optB86b-vdW predicts that BiIn5S2Se2Te5 [Cm, monoclinic] (remark: doubtful: it includes the strain energy of another functional's geometry) has an energy of mixing from Bi6S2Se2Te5 and In6S2Se2Te5 in the C2/m structure of 1.491 meV/atom.